DFT results

crystal & space group & case & method & remark & result \\
\hline
vapor-phase oxidative addition Ir(Me-amd)(CO)2 + SiH2Cl2 ⟶ Ir(Me-amd)(SiH2Cl)Cl(CO)2 & - & Me-amd: N,N'-dimethylacetamidinate & transition-state theory with Eckart tunneling on ωB97M-V//ωB97X-D3(BJ) & this method missed its lab check on rates; may be far slower at low pressure & log10 of the rate constant in cm³ molecule⁻¹ s⁻¹ (100 °C, high-pressure limit) -25.8; log10 of the rate constant in cm³ molecule⁻¹ s⁻¹ (200 °C, high-pressure limit) -23.7; log10 of the rate constant in cm³ molecule⁻¹ s⁻¹ (300 °C, high-pressure limit) -22.3; log10 of the rate constant in cm³ molecule⁻¹ s⁻¹ (400 °C, high-pressure limit) -21.3 \\
TaB2 & #191 & point defect Ge(Ta) & PBEsol on r²SCAN geometries & not checked against measurements & solution energy (against bulk Ge and bulk Ta) 4.62 eV \\
clean bixbyite-type In2O3(111) & - & etch step ClF3(g) → ClF2 (on 1 In and 1 O) + F (on 2 In) (ClF3 breaking its Cl-F bond), 1.78 nm² cell & r²SCAN+rVV10 & charges from the smooth valence density & total Bader charge of the atoms that came from the gas (at the transition state) -0.59 e; total Bader charge of the atoms that came from the gas (with the products adsorbed) -0.70 e \\
β-ZrF4(100) with one added ZrF4 unit & - & added Zr atom (originally bonded to 6 F) carrying 1 HCOO (the surface has 1 F fewer), 1.54 nm² cell & r²SCAN+rVV10 & - & Bader charge of the Zr atom 2.86 e; total Bader charge of the ligands -0.64 e; outward displacement of the Zr atom -0.06 Å; length of the Zr atom's shortest bond to the surface 2.00 Å; number of the Zr atom's remaining bonds to the surface 4 \\